Calculated properties

Within r²SCAN ΔSCF on r²SCAN+rVV10 geometries, a surface Al atom (bonded to 6 Ru, and to 2 O of the adsorbate; 0.2 Å above the adsorbate-free surface's top heavy atom) beside reacted O2 (split into 2 × O (on Al and Ru)) on bare RuAl(110) surface (adsorption density 1.00 nm⁻²) (remark: its lab check passed, but had no case like this; other products may be lower) is found to have an E_B(Al 2p3/2) − E_B(substrate Al 2p3/2) of 0.85 eV, an initial-state contribution to the Al 2p3/2 core-level shift relative to the substrate peak of 0.59 eV and a screening component of the substrate-referenced aluminum 2p3/2 binding-energy shift of 0.26 eV.

A surface Al atom (bonded to 3 O, and to Cl of the adsorbate; 0.3 Å above the adsorbate-free surface's top heavy atom) beside intact adsorbed BCl3 on bare α-Al2O3(0001) (coverage 0.73 per nm²) was studied in PBEsol ΔSCF on r²SCAN+rVV10 geometries (remark: its lab check passed, but had no case like this; at best metastable, as a reacted form is lower; a bond of the surface opens), where its E_B(Al 2p3/2) − E_B(substrate Al 2p3/2) equals 0.35 eV.

A surface Al atom (bonded to 6 Ni and 2 Al, and to N of the adsorbate; 0.4 Å above the adsorbate-free surface's top heavy atom; one of 2 alike) beside intact adsorbed Ti(NMe2)4 on bare NiAl(110) surface (adsorption density 1.08 nm⁻²) was studied in r²SCAN ΔSCF on r²SCAN+rVV10 geometries (remark: its lab check passed, but had no case like this), where its E_B(Al 2p3/2) − E_B(substrate Al 2p3/2) equals 0.18 eV, its initial-state contribution to the Al 2p3/2 core-level shift relative to the substrate peak equals 0.21 eV and its screening component of the substrate-referenced aluminum 2p3/2 binding-energy shift equals -0.03 eV.

A surface Al atom (bonded to 3 N, and to C of the adsorbate; 0.1 Å above the adsorbate-free surface's top heavy atom; one of 2 alike) beside intact adsorbed InMe3 on bare AlN(101̄0) surface (adsorption density 1.08 nm⁻²) was studied in HSE06 ΔSCF on r²SCAN+rVV10 geometries (remark: its lab check passed, but had no case like this; partly dissociated, with a bond stretched by over 18%; at best metastable, as a reacted form is lower), where its E_B(Al 2p3/2) − E_B(substrate Al 2p3/2) equals -0.07 eV.